We ran PBEsol on Ge3Si3N8 (space group C2) ((001) plane strained biaxially by +1.6%) and found that its V/N is 10.7 A^3/atom.